DFT results

Crystal	Symmetry	experimental value	Theory	Remark	Enthalpy of formation [eV/atom]
ordered Na0.75Rb0.25F	Cmmm, No. 65	-	DFT-PBE	-	-2.61
ordered PtS0.6Se1.4	Cm, No. 8	-	rev-vdW-DF2	-	-0.41
fluorite titanium(IV) oxide	Fm-3m, No. 225	TiO2 (rutile, P42/mnm): formation enthalpy = -944 kJ/mol (298 K)	revPBE	doubtful: it includes the strain energy of another functional's geometry	-2.55
NiCu2	Immm, No. 71	-	PET-OMat-S (machine-learned potential)	-	0.02